Simulation summary

Crystal, Space group, Case, Functional, Remark, Result
Mn2CoNi9 intermetallic, P4/mmm, -, AM05+SOC, -, "density of states within about 0.4 eV of the Fermi level 1.184 states/eV per atom; largest spin moment on one atom 3.274 μB; largest orbital moment on one atom, in size 0.086 μB"
Nb3Co intermetallic, P4/mmm, -, AM05, -, density of states within about 0.2 eV of the Fermi level 0.920 states/eV per atom; mean Fermi velocity 3.637 10⁵ m/s; spin polarisation near the Fermi level 11.78 %; largest spin moment on one atom 0.872 μB
Sc4AsTeSe3, P1, Cm order, PET-OMAD-S (machine-learned potential), -, volume 22.6 Å³/atom
CTe2, P42/mnm, at 2 GPa, vdW-DF3-opt1, without LO-TO splitting, highest zone-center phonon frequency 1071 cm-1
VW4Si3 (vanadium tungsten silicide), I4/mcm, -, r²SCAN, -, lattice constant a 9.613 Å; lattice constant c 4.826 Å; density 12.97 g/cm³; mean distance to the nearest neighbour 2.507 Å
CrTi2ZrN4, R3m, -, GGA-PBEsol, -, lattice constant a 3.046 Å; lattice constant c 28.95 Å; density 6.318 g/cm³; mean distance to the nearest neighbour 2.111 Å
FeCoMn intermetallic, Pnma, +1% uniaxial strain along [010], MACE-MPA-0 (machine-learned potential), -, "energy relative to the unstrained cell 0.988 meV/atom; uniaxial stress, positive in tension 2.880 GPa"
Ru7Al3 intermetallic, C2/m, -, GGA-PBEsol, -, volume 13.5 Å³/atom
RuN4 (ruthenium nitride), P-1, -, MS1, doubtful: it includes the strain energy of another functional's geometry, formation energy 0.69 eV/atom
Ta2Cr3C2N3, P3m1, -2.25% biaxial strain in the (0001) plane, r²SCAN, -, lattice constant a 2.761 Å; lattice constant c 13.71 Å; density 10.72 g/cm³; mean distance to the nearest neighbour 2.059 Å; shortest distance from Ta to its first shell of neighbours 2.196 Å; longest distance from Ta to its first shell of neighbours 2.236 Å
Mg2PbBe2Te5, R3m, -, r²SCAN, -, mean electron effective mass 0.84 m_e
RbAg2TlSe2, P-3m1, P-3m1 order with 62% unlike pairs, B3PW91, doubtful: it includes the strain energy of another functional's geometry, energy relative to the P-3m1 order with 25% unlike pairs 14.13 meV/atom
Y2GeBr2, P-3m1, -, HSE06+D3(BJ), -, theoretical band gap 0.49 eV
GaAlBAs3, Cm, -, PET-OMAD-S (machine-learned potential), without LO-TO splitting, highest zone-center phonon frequency 599 cm-1
Ca4Bi2O, I4/mmm, +0.5% uniaxial strain along [100], GGA-PBEsol, -, theoretical smallest direct gap 1.015 eV
ordered W1.5Mo0.5Si, Fmm2, -2% uniaxial strain along [100], BEEF-vdW, -, "density of states within about 0.2 eV of the Fermi level 0.635 states/eV per atom; energy relative to the unstrained cell 6.190 meV/atom; uniaxial stress, positive in tension -6.606 GPa"